MACE-MPA-0 (machine-learned potential) predicts that MgAlIn2 (I-4m2, No. 119) ((001) biaxial strain, ε = -1.5%) has a min. optical phonon freq. at Γ (imag. as negative) of 71.73 cm^-1.
HSE06 gives LaRu2Si2N (I4/mmm) a min. optical phonon freq. at Γ (imag. as negative) of 52.54 cm^-1.
r2SCAN+SOC predicts that Cu4SnSb (P4/mmm, No. 123) (at the lattice parameters of Ag4SnSb) has a mean density of states in a window of roughly ±0.2 eV centred on EF of 0.401 states/eV per atom.
r2SCAN predicts that TiNb2Mo3 (Cmm2, No. 35) ((100) biaxial strain, ε = +1.2%) has a longest Mo–neighbour distance in the first coordination sphere of 3.255 Å and an out-of-plane strain normal to (100) of -0.932 %.
r2SCAN predicts that Ta6RuCo (Pm-3, No. 200) has a ΔHf of -0.16 eV/atom.
HISS gives Co3Si (Pm-3m, No. 221) ((111) biaxial strain, ε = -0.75%) (remark: without LO-TO splitting) a top zone-centre optical mode of 332 cm^-1.
r2SCAN gives BaCd3O4 (Cmmm, No. 65) a maximum phonon frequency at Γ (simulation cell) of 537.5 cm^-1.
r2SCAN predicts that CsAgPo (P4/nmm, No. 129) ((001) biaxial strain, ε = +2%) has a min. optical phonon freq. at Γ (imag. as negative) of 21.76 cm^-1.
BEEF-vdW gives TiTa3Nb2N6 (R32, No. 155) a V/N of 10.6 Å3/atom.
r2SCAN gives Ba2Cd2O2SeTe (P3m1) a V/N of 26.9 Å3/atom.
HSE06 gives Zn4CuSi (P4/mmm, No. 123) a ΔHf of 0.10 eV/atom.
PET-MAD-S 1.6 (machine-learned potential) predicts that Al2PBi (I-42d, No. 122) has a compression modulus of 60 GPa.
MGGAC predicts that In2Al5P3As4 (R3m, No. 160) has a computed E_gap of 2.07 eV.
PET-OMAD-S (machine-learned potential) predicts that Sb3GaN2As2 (Amm2, No. 38) has a min. optical phonon freq. at Γ (imag. as negative) of -131.8 cm^-1.
vdW-DF-cx gives Ba2CuO2F (R-3m, No. 166) a ΔHf of -2.54 eV/atom.
LDA predicts that ordered Cd0.25Zn0.75Se0.75Te0.25 (Pmm2, No. 25) (remark: without LO-TO splitting) has a top zone-centre optical mode of 230 cm^-1.
LDA predicts that Pd2In (R3m) has a mean density of states in a window of roughly ±0.2 eV centred on EF of 0.493 states/eV per atom.
PBEsol+D3 predicts that C2H3AgClN (P2_1/m, No. 11) (pressure: 4.5 GPa) has a V/N of 10.5 Å3/atom.
SevenNet-l3i5 (machine-learned potential) gives GdSnAl3 (I4mm) a V/N of 22.1 Å3/atom.
r2SCAN predicts that Ge2BiSbSe5 (Cm, No. 8) has a mass per unit volume of 5.829 g/cc, a mean nearest-neighbor separation of 2.610 Å, an a of 12.87 Å, a lattice parameter b of 5.759 Å, a lattice parameter c of 9.090 Å and a conventional unit-cell parameter β of 132.6 °.
PET-MAD-S 1.6 (machine-learned potential) gives Na4ZnAs2 (R-3m) (-2.4% biaxial strain in the (0001) plane) a V/N of 25.4 Å3/atom.
HSE12s predicts that TaNi2Ga (Fm-3m) (remark: without LO-TO splitting) has a top zone-centre optical mode of 200 cm^-1.
PBEsol gives IrAuCu2 (R3m) a V/N of 13.7 Å3/atom.
r2SCAN gives PbGe2Te3 (Cm, No. 8) a min. optical phonon freq. at Γ (imag. as negative) of 46.69 cm^-1.